Calculated properties

We ran r2SCAN meta-GGA on hexagonal LaCaNi4In2 in P-6m2, hexagonal and found that its E_f is -0.29 eV atom⁻¹.

We ran r2SCAN meta-GGA on BaCu2P4 in I4/mmm and found that its E_f is -0.54 eV atom⁻¹.

When tetragonal ZnHfN2 in I-42d, tetragonal is calculated with r2SCAN meta-GGA, the E_f is -1.16 eV atom⁻¹.

We ran RPA@r2SCAN on rhombohedral LaBiAl2O6 in R3, rhombohedral and found that its E_f is -2.98 eV atom⁻¹.

We ran AM05 on LuNiZn4 in P-6m2 (remark: doubtful: it includes the strain energy of another functional's geometry) and found that its E_f is -0.32 eV atom⁻¹.

When orthorhombic Cr3Co in Pmmm, orthorhombic is calculated with RPA@PBEsol (remark: doubtful: it includes the strain energy of another functional's geometry), the E_f is 0.25 eV atom⁻¹.

When rhombohedral Ba2AuCu in R3m, rhombohedral is calculated with r2SCAN+SOC (remark: doubtful: it includes the strain energy of another functional's geometry), the E_f is -0.41 eV atom⁻¹.

We ran r2SCAN meta-GGA on ScZrCu2 in P4mm and found that its E_f is -0.12 eV atom⁻¹.

We ran GGA-PBEsol on BaIr2O6 in P-31m and found that its E_f is -1.35 eV atom⁻¹.

We ran r2SCAN meta-GGA on tetragonal Cs2NaInBr2Cl4 in I4/mmm, tetragonal and found that its E_f is -1.90 eV atom⁻¹.

When monoclinic IrRhPt10 in C2/m, monoclinic is calculated with HSE06 hybrid DFT, the E_f is 0.02 eV atom⁻¹.

When monoclinic Ba2LaLuPd4P4 in C2/m, monoclinic is calculated with GGA-PBEsol, the E_f is -1.15 eV atom⁻¹.

We ran HSE06 hybrid DFT on cubic InLiSn in F-43m, cubic and found that its E_f is -0.12 eV atom⁻¹.

When tetragonal BaPtIn5 in P4/mmm, tetragonal is calculated with HSE06 hybrid DFT, the E_f is -0.47 eV atom⁻¹.

We ran HSE06 hybrid DFT on tetragonal BaCa4Cd in P4/mmm, tetragonal and found that its E_f is -0.08 eV atom⁻¹.

We ran mBEEF on tetragonal Ta2CuAl5 in P4/mmm, tetragonal (remark: doubtful: it includes the strain energy of another functional's geometry) and found that its E_f is -0.22 eV atom⁻¹.

We ran PET-OMAD-S (machine-learned potential) on monoclinic InGa3As4 in Pm, monoclinic and found that its E_f is -0.26 eV atom⁻¹.

We ran GGA-PBEsol on hexagonal Ru2W3C2N3 in P-6m2, hexagonal and found that its E_f is 0.09 eV atom⁻¹.

We ran BEEF-vdW on tetragonal Cu2HgPbTe4 in I-42m, tetragonal and found that its E_f is -0.08 eV atom⁻¹.

We ran SCAN+rVV10 on trigonal CdGe2SeTe2 in P3m1, trigonal and found that its E_f is -0.19 eV atom⁻¹.

We ran MS-B86bl on monoclinic TaW2MoP4 in C2, monoclinic (remark: doubtful: it includes the strain energy of another functional's geometry) and found that its E_f is -0.54 eV atom⁻¹.

When triclinic In4Si3GeO14 in P1, triclinic is calculated with HSE06 hybrid DFT, the E_f is -2.18 eV atom⁻¹.

When tetragonal TaPd2In in P4/mmm, tetragonal is calculated with WC, the E_f is -0.38 eV atom⁻¹.

We ran r2SCAN meta-GGA on monoclinic Ba4PtP in P2/m, monoclinic and found that its E_f is -0.85 eV atom⁻¹.